DFT results

Ra2MgMoO6 in R-3m by r²SCAN+rVV10 => volume 14 Å³ per atom
ZrTa2Os2Ir in Cmmm by DFT (r2SCAN) => volume 17 Å³ per atom